Calculated properties

Task: estimate the r²SCAN result for In2Ge2O7 [Fd-3m].
Answer: enthalpy of formation -1.84 eV per atom

Q: What does r²SCAN+rVV10 give for AgGa2AsTe2 [I-4m2, no. 119]?
A: The net magnetization is 0.00 Bohr magnetons per atom.

Task: estimate the DD-r²SCANH with spin-orbit coupling result for CaNb2O(P4O13)(P2O7) [C2/m, no. 12].
Answer: calculated band-gap energy 4.28 eV

Task: estimate the Boltzmann equation in r²SCAN+rVV10, with Hg's mass set to 9 result for stannite Cu2HgGeTe4 [I-42m, no. 121] (temperature: 300, grain: 20, mass of: Hg, mass: 9.0) (remark: without scattering by electrons).
Answer: b-direction κph at room temperature from the Peierls–Boltzmann equation at the r²SCAN level, with one element assigned a different atomic mass 6.19 W/m·K, phonon thermal conductivity in the c direction at room temperature from the BTE with r2SCAN force constants and one element assigned a different mass 4.76 W/m·K and κl,avg (T = 300 K, grain size 20 nm, BTE/r2SCAN, mass of one species altered) 1.66 W/m·K

Q: What does HSE06 give for CdAl4As4S [R3m, no. 160]?
A: The highest principal lattice thermal conductivity at room temperature from the Peierls–Boltzmann equation with the HSE06 hybrid functional is 25.28 W/m·K.

Q: What does HSE06 give for Cu2InAlTe4 [I-4, no. 82]?
A: The net magnetization is 0.00 Bohr magnetons per atom.

Task: estimate the HSE06 result for CuInGeSe4 [I-4, no. 82].
Answer: calculated band-gap energy 1.74 eV
When CuInGeSe4 (tetragonal) is measured, the band gap is 1.23 eV.

Q: What does HSE06 give for SrFeSbO5 [C2/c, no. 15]?
A: The HSE06 Raman shift of the most intense line above 50 cm⁻¹ is 499 cm^-1, the Raman scattering efficiency of the strongest peak above 50 cm⁻¹ (HSE06) is 87.4 10⁻⁹ per cm and steradian, the total Raman scattering efficiency above 50 cm⁻¹ (HSE06, LO modes excluded) is 407.8 10⁻⁹ per cm and steradian, the integrated intensity of the strongest Raman mode normalized to the total spectral area, calculated with HSE06 is 21 % and the highest Γ-point phonon frequency without LO–TO splitting (HSE06) is 827 cm^-1.

Q: What does r²SCAN give for a (4 1 1)-oriented Tl3NbSe4 surface [I-43m, no. 217]?
A: The surface formation energy is 0.20 J/m².

Q: What does r²SCAN give for Ti5O2 [C2/m, no. 12]?
A: The mass density is 4.98 g/cm^3, the signed distance to the hull of all other phases (positive above) is 17 meV/atom, the E_coh is 5.87 eV per atom and the total DOS at the Fermi energy is 0.48 per eV per atom.

Q: What does r²SCAN give for the (411) surface of Pd4Au5 [I4/mmm]?
A: The E_vac − EF is 5.23 eV.

Task: estimate the r²SCAN+rVV10 result for ordered In0.5Al0.5Sb [P-4m2, no. 115] (remark: without LO-TO splitting).
Answer: highest-frequency Γ mode without LO–TO splitting 314 cm^-1

Q: What does r²SCAN+rVV10 give for B2 ScAl?
A: The intermediate-to-maximum principal plasma frequency ratio is 1, the flat-surface solar absorptance is 44 %, the visible light transmittance of a film 10 nm thick is 17 %, the LSPR quality factor −ε′/ε″ (λ = 633 nm) is 0.02, the spectral reflectance at 633 nm is 61 % and the reflectivity difference ΔR between polarisations at λ = 633 nm is 0 points.

Q: What does AMSET (on r²SCAN's bands) give for SrGa2S4 [Cccm, no. 66]?
A: The photodiode electron mobility μn is 39.9 cm²/(V s) and the hole mobility in the photodiode is 11.3 cm²/(V s).

Q: What does r²SCAN+rVV10 give for a (1 0 3)-oriented BaSc2O2 surface [I4/mmm, no. 139]?
A: The E_vac − EF is 2.77 eV.

Task: estimate the r²SCAN result for a (0 0 1)-oriented Ba5In6O14 surface [Cmc21, no. 36].
Answer: surface formation energy 0.74 J/m²